Calculated properties

formula; symmetry; case; method; remark; result
amorphous In-Ga-Zn oxide (In:Ga:Zn = 5:1:3); -; "O atom (bonded to 3 In; 2.94 Å from the defect) at an O vacancy holding one H (charge +1; as H on metal; the missing O was bonded to 2 In and 2 Zn; nearest metals Zn at 1.7 Å, In at 2.5 Å, In at 2.7 Å, Zn at 2.8 Å and Ga at 3.1 Å)"; DFT-r2SCAN; "such values missed their lab check; a learned potential made the glass; includes a lasting rearrangement of the glass"; "C_Q (e²qQ/h) of ¹⁷O 4.18 MHz; EFG asymmetry parameter η 0.52"
amorphous InGaZnO₄ with 6.9 OH groups/nm²; -; Si atom (bonded to 2 N and 2 C) of intact adsorbed SiMe2(NMe2)2, at a coverage of 0.86/nm²; r2SCAN ΔSCF on r2SCAN+rVV10 geometries; "its lab check passed, but had no case like this; one small patch, and a learned potential made the glass; the surface is metastable, as it has a lower form; a bond of the surface opens"; Si 2p3/2 binding energy (referenced to the vacuum level of the adsorbate-free surface, calibrated to one measured line) 106.08 eV
bare NiSi(010), in the setting Pnma, whose b is the shortest axis; -; "surface Ni atom (bonded to 4 Si, and to Cl and Zr of the adsorbate; level with the adsorbate-free surface's top heavy atom; one of 2 alike) beside intact adsorbed ZrCl4, coverage 0.89 per nm²"; PBEsol ΔSCF on r2SCAN+rVV10 geometries; "its lab check passed, but had no case like this; the thin slab distorts; the surface is metastable, as it has a lower form; its calibration, in a metal, may not carry over; a bond of the surface opens"; binding energy E_b of the nickel 2p3/2 level with respect to the Fermi energy after calibration to one experimental line 852.75 eV
gas-phase reaction CH3CH(CH3)NHCCH → CH3CHCH2 + CHCNH2; -; -; rev-vdW-DF2//PBE0-D3(BJ); the same calculation in ωB97M-V missed its lab check on main-group barriers; activation enthalpy at 298 K (one step) 232.7 kJ mol⁻¹
NiSi₂; No. 225; suspended 0.86 nm diameter [100]-oriented nanowire, 24 atoms per unit cell, composition Ni₈Si₁₆; DFT-r2SCAN; "this method missed its lab check on elements' work functions; magnetic here, unlike the bulk, perhaps spuriously"; work function 4.88 eV
O-vacancy defect in an a-In-Zn-O film composition of In:Zn = 1:2 (atomic); -; 156-atom supercell, sample 1; HSE06 (relaxed in HSE06) + transition-state theory with r2SCAN prefactors; "a learned potential made the glass; not checked against measurements; the highest saddle's energy is only estimated"; "log₁₀(D / cm² s⁻¹) in charge state +2 at 100 °C -19.9; log₁₀(D / cm² s⁻¹) in charge state +2 at 200 °C -16.0; log₁₀(D / cm² s⁻¹) in charge state +2 at 300 °C -13.5; log₁₀(D / cm² s⁻¹) in charge state +2 at 400 °C -11.7"
gas-phase reaction CoBr2 + H2 → CoHBr + HBr; -; -; CCSD(T)//PBE0-D3(BJ); not checked against measurements; enthalpy change of the reaction at 298 K 156.3 kJ mol⁻¹
amorphous Ga-Zn-O with Ga:Zn = 1:1; -; "O atom (bonded to 3 Zn; 3.87 Å from the defect) at an O vacancy holding two H (charge 0; as two H on metals; the missing O was bonded to 2 Ga and 1 Zn; nearest metals Ga at 1.8 Å, Zn at 1.9 Å, Ga at 2.2 Å, Zn at 3.2 Å and Ga at 3.2 Å)"; DFT-r2SCAN; "such values missed their lab check; a learned potential made the glass"; "C_Q (e²qQ/h) of ¹⁷O 4.61 MHz; EFG asymmetry parameter η 0.16"
a rearranged form of bare monoclinic HfO2(001), after adsorbing 5.7 HCl per nm²; -; 1.05 nm² cell; r2SCAN+rVV10; a rebuilt layer, which a real surface needn't reach; "highest occupied energy level in the top half of the slab with respect to vacuum -7.57 eV; LUMO level of the upper half of the slab relative to vacuum -3.25 eV"
molybdenum (110) surface, bare before adsorption, with 10.7 × 10¹⁴ H atoms/cm² adsorbed; -; 0.84 nm² supercell; r2SCAN+rVV10; -; "q_H from Bader charge analysis, averaged over added H with 3 Mo in the first coordination shell -0.48 e; average H-Mo distance for added H with 3 bonded Mo neighbors 1.986 angstrom"
InS₂Ta; No. 194; structure optimized with r2SCAN; r2SCAN + SOC; without dispersion, so weakly bound layers or chains may lie too far apart; average carrier speed at the Fermi level 5.01 ×10⁵ m/s
reaction Ru(CH2CHCHCH2)(CO)3(g) + H2(g) → Ru(s) + 2 C2H4(g) + 3 CO(g); -; -; ωB97M-V with measured sublimation enthalpies; this method missed its lab check; ΔH_r at 298 K 1.19 eV
surface reaction CH₃N(CH₂)CHCN(CH₃)CH₃* + O* ⟶ CH₃N(CH)CHCN(CH₃)CH₃* + OH* on the Co(0001) slab; -; -; rev-vdW-DF2; not checked against measurements; ΔE of reaction with adsorbates at infinite separation 0.20 eV
individual Ti adatom on the bare Ta-terminated (0001) face of θ-phase TaN; -; -; rev-vdW-DF2; "the same calculation in r2SCAN+rVV10 missed its lab check on barriers; the search for paths was incomplete"; hopping barrier along the easiest diffusion direction 0.192 eV
CoSi₂; No. 225; cubic fluorite phase, isotropic in-plane tensile strain in (111), stress-free along the normal; DFT-PBEsol; -; "mean in-plane Cauchy stress at a biaxial strain of 0.8% 2.76 GPa; mean in-plane Cauchy stress at a biaxial strain of 2% 6.73 GPa; mean in-plane Cauchy stress at a biaxial strain of 4% 12.8 GPa"
Mg-doped, O-deficient tetragonal Hf₀.₅Zr₀.₅O₂ (P42/nmc) with Mg on 3.12% of cation sites and compensating vacancies on 1.56% of O sites; -; epitaxially strained to the (111) plane of the polar phase at -2% biaxial strain, in its own lowest-energy orientation, single Zr₁₆Hf₁₅MgO₆₃ SQS; r2SCAN+rVV10; "not checked against measurements; the tetragonal cell is distorted, and is tetragonal only on average"; "shortest edge length of the pseudo-cubic unit cell 5.066 angstrom; intermediate-length cell edge in the pseudocubic setting 5.071 angstrom; longest pseudocubic axis 5.202 angstrom"
gaseous Al(GeH3)Cl2; -; name: dichloro(germyl)aluminium; ωB97M-V//ωB97X-D3(BJ); -; rms radius of the hole orbital for vertical ionization 2.1 angstrom
amorphous In-Ga-Zn oxide (In:Ga:Zn = 10:1:1); -; "In atom (bonded to 5 O; to 6 O without the defect; 2.83 Å from the defect) at an O vacancy holding two H (charge +2; as one H on metal and a hydroxyl; the missing O was bonded to 3 In and 1 Zn; nearest metals In at 1.9 Å, In at 2.3 Å, Zn at 2.6 Å, In at 2.8 Å and In at 3.4 Å)"; HSE06 on r2SCAN geometries; "such values missed their lab check, which had only other elements; a learned potential made the glass"; quadrupole coupling constant C_Q of ¹¹⁵In -316 MHz
amorphous Ga-Zn-O with Ga:Zn = 1:5; -; "Zn atom (bonded to 4 O; to 5 O without the defect; 2.69 Å from the defect) at an O vacancy holding one H (charge -1; as H on metal; the missing O was bonded to 4 Zn; nearest metals Zn at 1.8 Å, Zn at 1.8 Å, Zn at 2.2 Å, Zn at 2.7 Å and Zn at 3.3 Å)"; DFT-r2SCAN; "such values missed their lab check; a learned potential made the glass; metals trap two of the electrons, and in HSE06 such forms are almost never as stable as charge +1"; "⁶⁷Zn quadrupolar coupling constant C_Q 17.2 MHz; EFG asymmetry parameter η 0.69"
α-AlF₃(011̄2) with one extra AlF₃ formula unit; -; reaction Al(CH3)* + 2 F* → AlF2(CH3)(g) at the added Al atom (originally bonded to 5 F), 1.92 nm² supercell; rev-vdW-DF2//r2SCAN+rVV10; not checked against measurements; energy required for desorption of the etch product 2.79 eV
amorphous In-Zn oxide (In:Zn = 1:5); -; "Zn atom (neighbours O at 1.98, 1.99, 1.99 and 2.04 Å; nearest metal Zn at 2.71 Å; 2.05 Å from the defect) at an O vacancy (charge +2; the missing O was bonded to 4 Zn; nearest metals Zn at 1.7 Å, Zn at 2.1 Å, Zn at 2.9 Å, Zn at 2.9 Å and Zn at 3.0 Å)"; DFT-r2SCAN; "such values missed their lab check; a learned potential made the glass"; "⁶⁷Zn quadrupolar coupling constant C_Q -11.9 MHz; EFG asymmetry parameter η 0.66"
(100) HfF₄ surface; -; ligand transfer F* + B(CH3)3 → CH3* + BF(CH3)2, which hands CH3 to a top Hf atom (originally bonded to 6 F), 1.52 nm² supercell; r2SCAN+rVV10; this method missed its lab check on barriers; "reaction barrier with respect to the adsorbed reactant 0.43 eV; energy of the transition state relative to the isolated reactants 0.01 eV; backward barrier from the adsorbed product state 0.19 eV; overall energy barrier, desorption included (largest energy rise from any state to any later state) 1.12 eV"
the aqueous cleavage of the Si-Si bond of SiH3-SiH3 (a cluster model of silicon) by HO2⁻ (keeping its O-O bond); -; 3 further explicit waters, etchant at 1 mol/L, associative path; r2SCAN-D4/SMD//B3LYP-D4; "this method missed its lab check; the change with temperature is unreliable"; log₁₀(k_TST/s⁻¹) per bond (80 °C, [etchant] = 1 M) 2.8
shorted Hf₀.₅Zr₀.₅O₂ FeCAP (Pca21 phase, (001) orientation) with CoAl(110) on both sides; -; idealized single-domain stack with sharp interfaces, ordered alloy film of 8 cation planes, its in-plane lattice imposed on CoAl (CsCl prototype), polarization taken as the change from cubic fluorite; spin-polarized r2SCAN+rVV10 on geometries relaxed without spin; "the same calculation in r2SCAN+rVV10 missed its lab check; the electrode is strained by up to 6.9%; sensitive to spin; includes any change in the interface's bonding"; Δφ_Bn on switching P from pointing toward the electrode to pointing away from it -0.95 eV